{"formula": "Ag2RbCs3P2", "sg": "Pm", "case": "neutral point defect Rb_Ag, 32-atom supercell, referenced to the pure elements", "xc": "r2SCAN meta-GGA", "energy of formation [eV]": 1.53}